{"compound": "GaN6Sc5", "space_group": "P-6m2, No. 187", "system": "neutral scandium-site vacancy (site 2 of 3), pure-element reservoirs, 36-atom supercell", "method": "PBEsol", "remark": "doubtful", "energy of formation [eV]": 10.0}
{"compound": "aluminum arsenide", "space_group": "I-4m2, No. 119", "system": "tin atom occupying an arsenic lattice site, +1.5% biaxial strain in the (001) plane, 1/27 doping", "method": "HSE06+D3(BJ)", "calculated widest band gap in the vicinity of the Fermi level [eV]": 1.189, "experiment": "undoped AlAs (F-43m): band gap = 2.16 eV (approximate)"}